{"formula": "dissociative ionization of gaseous HfF4(CO) to HfF4⁺ + CO + 2e⁻ by electron impact", "xc": "CCSD(T)//ωB97X-D3(BJ)", "remark": "not checked against measurements", "thermodynamic threshold (T = 0 K) [eV]": 14.63}
{"formula": "gas-phase ion-pair formation e⁻ + ZrCl3(NMe2) → ZrCl3⁻ + NMe2⁺ (rearranged) + e⁻", "xc": "CCSD(T)//ωB97X-D3(BJ)", "remark": "not checked against measurements; a ground state's spin is unsure", "thermodynamic threshold (T = 0 K) [eV]": 8.27}
{"formula": "gas-phase dissociative ionization e⁻ + MgCp(SiH3) → Mg(SiH3)⁺ + Cp + 2 e⁻", "xc": "ωB97M-V//ωB97X-D3(BJ)", "remark": "not checked against measurements", "thermodynamic threshold (T = 0 K) [eV]": 10.04}
{"formula": "gas-phase dissociative ionization e⁻ + Pd(NH2)(hfac) → Pd(NH2)⁺ + hfac + 2 e⁻", "case": "hfac: hexafluoroacetylacetonato", "xc": "B2GP-PLYP-D3(BJ)//ωB97X-D3(BJ)", "remark": "not checked against measurements", "thermodynamic threshold (T = 0 K) [eV]": 11.25}
{"formula": "the gas-phase dissociative electron attachment e⁻ + VH(vinyl)3 → VH(vinyl)2 + C2H3⁻", "xc": "PBE0-D3(BJ)//ωB97X-D3(BJ)", "remark": "not checked against measurements", "thermodynamic threshold (T = 0 K) [eV]": 1.58}
{"formula": "process e⁻ + GaCl2(hmds)(g) → GaCl2(g) + hmds⁺(g, rearranged) + 2 e⁻", "case": "hmds: bis(trimethylsilyl)amido", "xc": "B2GP-PLYP-D3(BJ)//ωB97X-D3(BJ)", "remark": "not checked against measurements", "thermodynamic threshold (T = 0 K) [eV]": 9.66}
{"formula": "gas-phase dissociative electron attachment e⁻ + ScH(iPr)2 → Sc(iPr)2 + H⁻", "xc": "PBE0-D3(BJ)//ωB97X-D3(BJ)", "remark": "not checked against measurements", "thermodynamic threshold (T = 0 K) [eV]": 2.56}
{"formula": "gas-phase dissociative ionization e⁻ + VH(NHMe)3 → VH(NHMe)2⁺ + NHMe + 2 e⁻", "xc": "PBE0-D3(BJ)//ωB97X-D3(BJ)", "remark": "not checked against measurements", "thermodynamic threshold (T = 0 K) [eV]": 9.92}
{"formula": "gas-phase dissociative electron attachment e⁻ + VEt3(OH) → VEt2(OH)⁻ (rearranged) + C2H5", "xc": "B2GP-PLYP-D3(BJ)//ωB97X-D3(BJ)", "remark": "not checked against measurements", "thermodynamic threshold (T = 0 K) [eV]": 1.34}
{"formula": "gas-phase ion-pair formation e⁻ + AsH(OiPr)2 → As(OiPr)2⁺ + H⁻ + e⁻", "xc": "ωB97M-V//ωB97X-D3(BJ)", "remark": "not checked against measurements", "thermodynamic threshold (T = 0 K) [eV]": 8.69}
{"formula": "gas-phase dissociative ionization e⁻ + Ge(OH)(iPr-amd) → Ge(OH)⁺ + iPr-amd + 2 e⁻", "case": "iPr-amd: N,N'-diisopropylacetamidinato", "xc": "B2GP-PLYP-D3(BJ)//ωB97X-D3(BJ)", "remark": "not checked against measurements", "thermodynamic threshold (T = 0 K) [eV]": 10.74}
{"formula": "gas-phase dissociative electron attachment e⁻ + PdCl2(cod) → PdCl(cod) + Cl⁻", "case": "cod: 1,5-cyclooctadiene", "xc": "PBE0-D3(BJ)//ωB97X-D3(BJ)", "remark": "not checked against measurements", "thermodynamic threshold (T = 0 K) [eV]": -0.60}
{"formula": "gas-phase dissociative ionization e⁻ + W(CO)5(PMe3) → W(CO)4(PMe3)⁺ + CO + 2 e⁻", "xc": "ωB97M-V//ωB97X-D3(BJ)", "remark": "not checked against measurements; far from the other functionals", "thermodynamic threshold (T = 0 K) [eV]": 8.90}
{"formula": "dissociative ionization of gaseous Mo(CO)3(PH3) by electron impact to give Mo(CO)2(PH3) + CO⁺ + 2 e⁻", "xc": "CCSD(T)//ωB97X-D3(BJ)", "remark": "not checked against measurements", "thermodynamic threshold (T = 0 K) [eV]": 15.86}
{"formula": "gas-phase dissociative ionization e⁻ + ScH(NEtMe)2 → ScH(NEtMe) + NEtMe⁺ (rearranged) + 2 e⁻", "xc": "ωB97M-V//ωB97X-D3(BJ)", "remark": "not checked against measurements", "thermodynamic threshold (T = 0 K) [eV]": 8.95}
{"formula": "gas-phase dissociative ionization e⁻ + Nb(OEt)2 → Nb(OEt) + OEt⁺ (rearranged) + 2 e⁻", "xc": "CCSD(T)//ωB97X-D3(BJ)", "remark": "not checked against measurements", "thermodynamic threshold (T = 0 K) [eV]": 11.70}
{"formula": "gas-phase dissociative ionization e⁻ + MnCp(CO)(SMe2) → MnCp(SMe2) + CO⁺ + 2 e⁻", "xc": "r2SCAN-D4//ωB97X-D3(BJ)", "remark": "not checked against measurements", "thermodynamic threshold (T = 0 K) [eV]": 15.97}
{"formula": "gas-phase dissociative ionization e⁻ + Me2S → SMe⁺ (rearranged) + CH3 + 2 e⁻", "case": "parent molecule: dimethyl sulfide", "xc": "B2GP-PLYP-D3(BJ)//ωB97X-D3(BJ)", "remark": "not checked against measurements", "thermodynamic threshold (T = 0 K) [eV]": 10.89}
{"formula": "gas-phase dissociative ionization e⁻ + Mg(OH)(acac) → Mg(acac) + OH⁺ + 2 e⁻", "case": "acac: acetylacetonato", "xc": "CCSD(T)//ωB97X-D3(BJ)", "remark": "not checked against measurements", "thermodynamic threshold (T = 0 K) [eV]": 17.88}
{"formula": "the gas-phase dissociative ionization e⁻ + RuH(iPr-amd)(CO)2 → Ru(iPr-amd)(CO)2 + H⁺ + 2 e⁻", "case": "iPr-amd: N,N'-diisopropylacetamidinato", "xc": "B2GP-PLYP-D3(BJ)//ωB97X-D3(BJ)", "remark": "not checked against measurements", "thermodynamic threshold (T = 0 K) [eV]": 16.42}
{"formula": "gas-phase dissociative electron attachment e⁻ + MnCp(CO)2(NH3) → Mn(CO)2(NH3)⁻ + Cp", "xc": "r2SCAN-D4//ωB97X-D3(BJ)", "remark": "not checked against measurements; the double hybrid and the other functionals disagree; a ground state's spin is unsure", "thermodynamic threshold (T = 0 K) [eV]": 3.64}
{"formula": "gas-phase dissociative ionization e⁻ + PMe2(tBu) → PMe(tBu)⁺ + CH3 + 2 e⁻", "xc": "B2GP-PLYP-D3(BJ)//ωB97X-D3(BJ)", "remark": "not checked against measurements", "thermodynamic threshold (T = 0 K) [eV]": 10.34}
{"formula": "the gas-phase ion-pair formation e⁻ + nacnac → CH3NC(CH3)CHC(CH3)NCH2⁺ + H⁻ + e⁻", "case": "parent molecule: the neutral radical of the N,N'-dimethyl-2,4-pentanediiminato ligand", "xc": "CCSD(T)//ωB97X-D3(BJ)", "remark": "not checked against measurements", "thermodynamic threshold (T = 0 K) [eV]": 8.89}
{"formula": "gas-phase dissociative electron attachment e⁻ + SbMe2(OiPr) → SbMe(OiPr) + CH3⁻", "xc": "CCSD(T)//ωB97X-D3(BJ)", "remark": "not checked against measurements", "thermodynamic threshold (T = 0 K) [eV]": 2.45}
{"formula": "gas-phase ion-pair formation e⁻ + Ir(dmae) → Ir⁻ + dmae⁺ (rearranged) + e⁻", "case": "dmae: 2-dimethylaminoethoxo", "xc": "CCSD(T)//ωB97X-D3(BJ)", "remark": "not checked against measurements", "thermodynamic threshold (T = 0 K) [eV]": 6.60}
{"formula": "gas-phase dissociative electron attachment e⁻ + V(NtBu)Cl3 → V(NtBu)Cl2 + Cl⁻", "xc": "B2GP-PLYP-D3(BJ)//ωB97X-D3(BJ)", "remark": "not checked against measurements; the double hybrid and the other functionals disagree; spin-contaminated", "thermodynamic threshold (T = 0 K) [eV]": 1.31}
{"formula": "gas-phase dissociative ionization e⁻ + MgCp(OSiMe3) → MgCp⁺ + OSiMe3 + 2 e⁻", "xc": "ωB97M-V//ωB97X-D3(BJ)", "remark": "not checked against measurements", "thermodynamic threshold (T = 0 K) [eV]": 11.49}
{"formula": "process SiF3(OAc)(g) + e⁻ → SiF2(OAc)(g) + F⁺(g) + 2e⁻", "xc": "CCSD(T)//ωB97X-D3(BJ)", "remark": "not checked against measurements", "thermodynamic threshold (T = 0 K) [eV]": 24.39}
{"formula": "electron-impact ionization of the gaseous tetrahydrofuran adduct of YCl3 with loss of neutral THF, giving YCl3⁺ and 2 electrons", "case": "thf: tetrahydrofuran", "xc": "r2SCAN-D4//ωB97X-D3(BJ)", "remark": "not checked against measurements", "thermodynamic threshold (T = 0 K) [eV]": 11.88}
{"formula": "gas-phase dissociative electron attachment e⁻ + Hf(iPr)(NMe2)3 → Hf(NMe2)3 + iPr⁻", "xc": "PBE0-D3(BJ)//ωB97X-D3(BJ)", "remark": "not checked against measurements", "thermodynamic threshold (T = 0 K) [eV]": 3.31}
{"formula": "gas-phase dissociative ionization e⁻ + CoCl2(thf) → CoCl2 + THF⁺ + 2 e⁻", "case": "thf: tetrahydrofuran", "xc": "r2SCAN-D4//ωB97X-D3(BJ)", "remark": "not checked against measurements", "thermodynamic threshold (T = 0 K) [eV]": 9.90}
{"formula": "F-loss channel forming WF3(OH)⁻ in DEA to gaseous WF4(OH)", "xc": "CCSD(T)//ωB97X-D3(BJ)", "remark": "not checked against measurements", "thermodynamic threshold (T = 0 K) [eV]": 3.16}